Simulation summary

Crystal & Case & Functional & Remark & QTAIM charge of H [e] \\
\hline
single H atom trapped in an O vacancy in low-density amorphous InGaZnO$_4$ (5.24 g cm⁻³) & H bound to Ga/Zn at 1.62/1.81 Å, q = 0, no O closer to H than the one at 2.68 Å & r2SCAN & a learned potential made the glass & -0.43 \\